DFT results

Calculations on a neutral Bi atom on Si's site in clean Si(001)-2x1 with its in-plane lattice constant changed by +1.5% (2.44 nm² cell) with rev-vdW-DF2//r2SCAN+rVV10 (remark: r2SCAN+rVV10 missed its lab check; the reference's carrier lies at the surface, so it depends on that one's depth) yield a segregation energy to the first (top) atomic layer from the 9th (negative = energetically favored) of -2.01 eV, a segregation energy from layer 9 to layer 2, negative if favorable of -0.65 eV, a segregation energy from the ninth to the third atomic layer (between the dimer rows), negative if favourable of -0.49 eV, a segregation energy from layer 9 to layer 3 (beneath a dimer row), negative if favorable of -0.18 eV, an energy change on moving the atom from the ninth to the fourth layer, between dimer rows of -0.40 eV and an energy change on moving the atom from the ninth to the fourth layer, beneath a dimer row of -0.26 eV.